Computed values

r²SCAN+rVV10 run on hydroxylated α-Al₂O₃(0001) (15.3 nm⁻² bridging OH) with 10.2 nm⁻² of the OH exchanged for Cl, surface area of 1.37 nm² per cell (remark: a rebuilt layer, which a real surface needn't reach) finished: highest occupied level of the slab (relative to vacuum) = -8.06 eV, lowest unoccupied level of the slab (relative to vacuum) = -3.23 eV
r²SCAN+rVV10 run on short-circuited TiN(111)/Pca2_1-Hf₀.₅Zr₀.₅O₂(001)/TiN(111) heterostructure with each electrode terminated by its Ti plane, 8 cation planes thick, ordered alloy, rock-salt TiN strained to fit the film, abrupt single-domain model, polarization counted from cubic fluorite, polarized from bottom to top, with one O vacancy in the outermost layer at the bottom interface, one per 79 Å², neutral cell, planes counted from the interface that the polarization points away from (remark: not checked against measurements; the film became distorted at an interface) finished: mean cation Bader charge in cation plane 1 = 2.10 e, mean cation Bader charge in cation plane 2 = 2.67 e, mean cation Bader charge in cation plane 3 = 2.67 e, mean cation Bader charge in cation plane 4 = 2.67 e, mean cation Bader charge in cation plane 5 = 2.67 e, mean cation Bader charge in cation plane 6 = 2.63 e
harmonic transition-state theory on r²SCAN+rVV10//rev-vdW-DF2 run on CF₃C(O)O(a) → CF₂C(O)O(a) + F(a) on the Cu(111) facet (remark: the same calculation in rev-vdW-DF2 missed its lab check on barriers) finished: log10 of the forward rate constant in s⁻¹ (200 °C) = 0.3, log10 of the forward rate constant in s⁻¹ (300 °C) = 2.5, log10 of the forward rate constant in s⁻¹ (400 °C) = 4.2, log10 of the backward rate constant in s⁻¹ (300 °C, per site at unit coverages) = 6.1
LAK on r²SCAN geometries run on amorphous In-Zn-O with In:Zn = 1:1, O atom (bonded to 3 In and 1 Zn; to 2 In and 1 Zn without the defect; 3.68 Å from the defect) at interstitial H (charge +1; as a hydroxyl; nearest metals In at 2.6 Å, Zn at 2.6 Å, In at 2.7 Å, In at 2.9 Å and In at 3.0 Å) (remark: such values missed their lab check; a learned potential made the glass; includes a lasting rearrangement of the glass) finished: quadrupole coupling C_Q of ¹⁷O = 2.42 MHz
HSE06 run on hexagonal Mg₂Tl (P6̄2m, No. 189), structure optimized with r2SCAN finished: ballistic conductance per area (across the (0001) plane) = 0.550 ×10¹⁵ S/m², ballistic conductance per area (across the (10-10) plane) = 0.380 ×10¹⁵ S/m², ballistic conductance per area (across the (11-20) plane) = 0.374 ×10¹⁵ S/m², ballistic conductance per area (across the (10-11) plane) = 0.545 ×10¹⁵ S/m²
optB88-vdW//rev-vdW-DF2 run on reaction SiH4* → SiH3* + H* on Ni-terminated δ-Ni2Si(100) (axes b < a < c) precovered with 1.9 (EtCp) per nm², in-plane cell area 1.57 nm² (remark: the same calculation in rev-vdW-DF2 missed its lab check on clean surfaces' barriers; it may split as it lands; the top lies below the separated reactants or products) finished: activation barrier from the adsorbed reactant = 0.05 eV
ωB97M-V//ωB97X-D3(BJ) run on the gas-phase dissociative electron attachment e⁻ + TiCl2(NEt2) → TiCl(NEt2)⁻ (rearranged) + Cl (remark: not checked against measurements) finished: thermochemical threshold energy at 0 K = 4.08 eV
RPBE-D3//r²SCAN+rVV10 run on CF₂/a-HfO₂ with 6.7 surface OH groups per nm², coverage 0.84 per nm², reacted: CHF2 (with H from the surface, on Hf and O) (remark: not checked against measurements; one small patch, and a learned potential made the glass; other products may be lower) finished: reactive adsorption energy from the gas (negative if exothermic) = -2.57 eV
r²SCAN-D4//ωB97X-D3(BJ) run on gas-phase dissociative electron attachment e⁻ + HfMe(NMe2)2 → Hf(NMe2)2⁻ + CH3 (remark: not checked against measurements) finished: thermochemical threshold energy at 0 K = 2.93 eV
r²SCAN run on amorphous In-Ga-Zn oxide (In:Ga:Zn = 2:1:2), In atom (neighbours O at 2.03, 2.19, 2.23, 2.33 and 2.42 Å; H at 1.88 Å; nearest metal Ga at 2.96 Å; 1.88 Å from the defect) at an O vacancy holding one H (charge -1; as H on metal; the missing O was bonded to 3 In and 1 Ga; nearest metals Ga at 1.6 Å, In at 2.2 Å, In at 2.4 Å, In at 2.5 Å and Ga at 3.4 Å) (remark: such values missed their lab check, which had only other elements; a learned potential made the glass; the structure isn't a minimum in HSE06; it may ionize in a larger cell; metals trap two of the electrons, and in HSE06 such forms are almost never as stable as charge +1) finished: quadrupole coupling C_Q of ¹¹⁵In = -177 MHz, field-gradient asymmetry η = 0.50
transition-state theory on HSE06-D3(BJ)//r²SCAN+rVV10 run on amorphous SiO2 with 4.1 OH per nm², reaction WF6 → WF5* + F* (opening one of the surface's Si-O bonds), 1.45 nm² cell, gas at 10 Pa (remark: r2SCAN+rVV10 missed its lab check on sticking probabilities; one patch of a glass that a learned potential made; the product can fall back, so it assumes a further step that takes 1 s; the slab has a lower form; with estimated vibrations) finished: log10 of the net rate per site in s⁻¹, ignoring competing reactions (150 °C) = -6.4, log10 of the net rate per site in s⁻¹, ignoring competing reactions (250 °C) = -5.4, log10 of the net rate per site in s⁻¹, ignoring competing reactions (350 °C) = -5.4, log10 of the net rate per site in s⁻¹, ignoring competing reactions (450 °C) = -6.6
LDA run on scandium-doped HfO₂, monoclinic P21/c polymorph, 18.8% cation-site substitution, 4.69% of O sites vacant as compensation, unstressed, disorder represented by a single Hf₂₆Sc₆O₆₁ quasirandom cell (remark: not checked against measurements) finished: mean optical permittivity = 4.85